First-principles data

| Crystal | Space group | Theory | Compression modulus [GPa] |
|---|---|---|---|
| monoclinic In₂Nb₅Ti₄ | C2/m, no. 12 | r2SCAN meta-GGA | 134 |
| CaLa3Zn4 | P4/mmm | r2SCAN meta-GGA | 46 |
| tetragonal Al₂Zr₃ | P4/mbm, no. 127 | r2SCAN meta-GGA | 112 |
| tetragonal Rh₄Si₃Sr | P4/mmm, no. 123 | r2SCAN meta-GGA | 103 |
| orthorhombic Ti₃Zr | Pmmn, no. 59 | r2SCAN meta-GGA | 109 |
| Zr3Pd3In2Al | Amm2 | r2SCAN meta-GGA | 135 |
| rhombohedral Ca₃MgTe₈Y₃ | R3̄m, no. 166 | r²SCAN+rVV10 | 46 |
| trigonal GeO₈SrV₂ | P3̄, no. 147 | r2SCAN meta-GGA | 38 |
| C10H10BrO5P | P-1 | r²SCAN+rVV10 | 18 |
| Pd6AuIn | C2/m | r2SCAN meta-GGA | 169 |
| HoPt | Pnma | r2SCAN meta-GGA | 116 |
| monoclinic CaHfP₄Y₂ | P2/m, no. 10 | r2SCAN meta-GGA | 91 |
| tetragonal BiGe₂Y₂ | P4/mbm, no. 127 | r2SCAN meta-GGA | 73 |
| tetragonal Au₂NiSc | I4̄m2, no. 119 | r2SCAN meta-GGA | 150 |
| Ca14Zn4Al12O35 | F23 | r2SCAN meta-GGA | 120 |
| monoclinic La₂SiO₅ (lanthanum oxyorthosilicate) | C2/c, no. 15 | r2SCAN meta-GGA | 73 |
| LaCrB4 | Pbam | r2SCAN meta-GGA | 178 |
| MnPtHfO6 | P42nm | r²SCAN+U | 236 |
| orthorhombic AgAuGa₂Sr | Imm2, no. 44 | r2SCAN meta-GGA | 69 |
| tetragonal BIn₂Pd₆ | P4/mmm, no. 123 | r2SCAN meta-GGA | 157 |
| monoclinic FeO₄VZn | C2/m, no. 12 | r²SCAN+U | 186 |
| orthorhombic AlBaLaO₄ | P2₁2₁2₁, no. 19 | r2SCAN meta-GGA | 113 |
| SrPt2B | P6222 | r2SCAN meta-GGA | 123 |
| orthorhombic Ru₂ScSi | Cmcm, no. 63 | r2SCAN meta-GGA | 192 |